DFT results

At the PBEsol level, Fe5Al3 (Im-3m) (+2% biaxial strain in the (001) plane) shows a mass per unit volume of 6.557 g/cm³, a nearest-neighbor distance averaged over all atoms of 2.457 angstrom, a minimum first-shell distance around Al of 2.457 angstrom, a longest Al–X distance (X = first-shell neighbor) of 2.457 angstrom and a strain along the (001) plane normal of -1.849 %.
According to PBEsol, Ca6As3P (Cm) has a mass per unit volume of 3.076 g/cm³, a nearest-neighbor distance averaged over all atoms of 2.900 angstrom, an a-axis lattice constant of 15.80 angstrom, a b-axis length of 4.794 angstrom, a cell length c of 8.313 angstrom and a conventional unit-cell parameter β of 121.7 deg.
At the PBEsol level, NiCu4 (P42/m) shows a mass per unit volume of 9.359 g/cm³, a nearest-neighbor distance averaged over all atoms of 2.484 angstrom, an a-axis lattice constant of 5.638 angstrom, a cell length c of 6.985 angstrom and a mean bond length between the Ni site and its 12 nearest neighbours of 2.500 angstrom.
According to HSE06+D3, CH4N2Te (P21/c) has a mass per unit volume of 2.382 g/cm³, a nearest-neighbor distance averaged over all atoms of 1.188 angstrom, an a-axis lattice constant of 4.659 angstrom, a b-axis length of 7.686 angstrom, a cell length c of 13.60 angstrom and a conventional unit-cell parameter β of 100.7 deg.
According to PBEsol, CaYSe2 (P4/mmm) has a mass per unit volume of 5.003 g/cm³, a nearest-neighbor distance averaged over all atoms of 2.874 angstrom, an a-axis lattice constant of 4.071 angstrom, a cell length c of 5.748 angstrom and a shortest interatomic distance involving Y of 2.874 angstrom.
According to r2SCAN, Sr4AuCu3 (Pmm2) has a mass per unit volume of 5.351 g/cm³, a nearest-neighbor distance averaged over all atoms of 2.884 angstrom, an a-axis lattice constant of 4.426 angstrom, a b-axis length of 4.483 angstrom, a cell length c of 11.54 angstrom and a mean bond length between the Sr site and its 7 nearest neighbours of 3.289 angstrom.
According to r2SCAN, TlRuCrO6 (P-31c) has a mass per unit volume of 7.144 g/cm³, a nearest-neighbor distance averaged over all atoms of 1.960 angstrom, an a-axis lattice constant of 5.086 angstrom and a cell length c of 9.408 angstrom.
At the r2SCAN level, Hf3NbN4 (C2/c) shows a mass per unit volume of 12.53 g/cm³, a nearest-neighbor distance averaged over all atoms of 2.223 angstrom, an a-axis lattice constant of 6.417 angstrom, a b-axis length of 12.59 angstrom, a cell length c of 5.497 angstrom and a conventional unit-cell parameter β of 125.2 deg.
According to r2SCAN, Ba2BiAsO2Te3 (Cm) has a mass per unit volume of 6.092 g/cm³, a nearest-neighbor distance averaged over all atoms of 2.458 angstrom, an a-axis lattice constant of 14.51 angstrom, a b-axis length of 4.319 angstrom, a cell length c of 10.06 angstrom and a conventional unit-cell parameter β of 122.7 deg.
At the PBEsol level, V2PdNi3 (P4/mmm) shows a mass per unit volume of 8.990 g/cm³, a nearest-neighbor distance averaged over all atoms of 2.522 angstrom, an a-axis lattice constant of 2.549 angstrom, a cell length c of 10.93 angstrom and a mean bond length between the Pd site and its 12 nearest neighbours of 2.604 angstrom.
At the r²SCAN+rVV10 level, ZrTa2SnSe8 (P2/m) shows a mass per unit volume of 6.720 g/cm³, a nearest-neighbor distance averaged over all atoms of 2.606 angstrom, an a-axis lattice constant of 8.938 angstrom, a b-axis length of 3.661 angstrom, a cell length c of 9.114 angstrom and a conventional unit-cell parameter β of 94.20 deg.
At the PBEsol level, Hf3Rh (Pm-3n) shows a mass per unit volume of 14.16 g/cm³, a nearest-neighbor distance averaged over all atoms of 2.734 angstrom, an a-axis lattice constant of 5.311 angstrom and a mean bond length between the Hf site and its 14 nearest neighbours of 3.086 angstrom.
According to r2SCAN, Pb2Cd3SnTe6 (P3m1) has a mass per unit volume of 7.317 g/cm³, a nearest-neighbor distance averaged over all atoms of 3.123 angstrom, an a-axis lattice constant of 4.440 angstrom, a cell length c of 21.75 angstrom and a mean bond length between the Te site and its 6 nearest neighbours of 3.141 angstrom.
Measurements on CuAsSe (Pbcn) find a density of 5.5 g/cm³ (single crystal, measured density). At the r2SCAN level, CuAsSe (P21/m) shows a mass per unit volume of 6.665 g/cm³, a nearest-neighbor distance averaged over all atoms of 2.438 angstrom, an a-axis lattice constant of 3.668 angstrom, a b-axis length of 3.601 angstrom, a cell length c of 8.211 angstrom and a conventional unit-cell parameter β of 92.54 deg.
According to PBEsol, Ga6AlN3As4 (R3m) has a mass per unit volume of 5.890 g/cm³, a nearest-neighbor distance averaged over all atoms of 2.420 angstrom, an a-axis lattice constant of 3.063 angstrom, a cell length c of 81.93 angstrom and a d_avg (Ga site to first-shell neighbours) of 2.595 angstrom.
At the r2SCAN level, Y2Sc2InN5 (C2) shows a mass per unit volume of 5.777 g/cm³, a nearest-neighbor distance averaged over all atoms of 2.298 angstrom, an a-axis lattice constant of 5.726 angstrom, a b-axis length of 16.73 angstrom, a cell length c of 5.760 angstrom and a conventional unit-cell parameter β of 109.4 deg.
When VP (P63/mmc) is measured, the density is 5 g/cm³ (specific gravity). According to r2SCAN, VP (I41md) has a mass per unit volume of 5.159 g/cm³, a nearest-neighbor distance averaged over all atoms of 2.376 angstrom, an a-axis lattice constant of 3.156 angstrom, a cell length c of 10.59 angstrom and a mean bond length between the P site and its 6 nearest neighbours of 2.389 angstrom.
According to r2SCAN, Cd4Sn2S3Te3 (P3m1) has a mass per unit volume of 6.356 g/cm³, a nearest-neighbor distance averaged over all atoms of 2.888 angstrom, an a-axis lattice constant of 4.153 angstrom, a cell length c of 20.40 angstrom and a mean bond length between the Cd site and its 6 nearest neighbours of 2.890 angstrom.
According to HSE06, Pb2ZrO2Se2 (I4/mmm) has a mass per unit volume of 8.088 g/cm³, a nearest-neighbor distance averaged over all atoms of 2.556 angstrom, an a-axis lattice constant of 4.195 angstrom, a cell length c of 16.23 angstrom and a mean bond length between the Pb site and its 9 nearest neighbours of 3.040 angstrom.
At the r2SCAN level, Ta2Si2CGe3 (Cmm2) shows a mass per unit volume of 7.725 g/cm³, a nearest-neighbor distance averaged over all atoms of 2.178 angstrom, an a-axis lattice constant of 5.297 angstrom, a b-axis length of 8.063 angstrom, a cell length c of 6.521 angstrom and a mean bond length between the Ta site and its 4 nearest neighbours of 2.576 angstrom.
According to r2SCAN, Ca8Te3SeCl8 (C2/m) has a mass per unit volume of 3.124 g/cm³, a nearest-neighbor distance averaged over all atoms of 2.823 angstrom, an a-axis lattice constant of 13.14 angstrom, a b-axis length of 12.41 angstrom, a cell length c of 7.188 angstrom and a conventional unit-cell parameter β of 104.8 deg.
At the HSE06 level, BaCaRuGaO6 (F-43m) (remark: not the ground state) shows a mass per unit volume of 6.158 g/cm³, a nearest-neighbor distance averaged over all atoms of 2.106 angstrom, an a-axis lattice constant of 7.825 angstrom and a mean bond length between the Ga site and its 6 nearest neighbours of 1.977 angstrom.
At the HSE06 level, Ba3CaHf2S8 (P-3m1) shows a mass per unit volume of 4.261 g/cm³, a nearest-neighbor distance averaged over all atoms of 2.531 angstrom, an a-axis lattice constant of 7.274 angstrom, a cell length c of 9.061 angstrom and a d_avg (S site to first-shell neighbours) of 2.347 angstrom.
According to r2SCAN, RuPdAs (F-43m) has a mass per unit volume of 9.891 g/cm³, a nearest-neighbor distance averaged over all atoms of 2.488 angstrom, an a-axis lattice constant of 5.745 angstrom and a mean bond length between the As site and its 8 nearest neighbours of 2.488 angstrom.